DFT results

r2SCAN+rVV10 gives the reaction HfCl4 → HfCl3* + Cl* at a full inhibitor layer of pyrrole (bound by pyrrole → C4H4N* + ½ H2; 4.0 per nm²) on bare (111) face of copper (1.48 nm² cell) (remark: an unconfirmed saddle; the inhibitors move aside, over an unknown barrier) a Bader charge of the reacting Cu atom at the transition state of 0.13 e, a Bader charge of the reacting Hf atom at the transition state of 2.44 e and a Bader charge of the reacting Cl atom at the transition state of -0.60 e.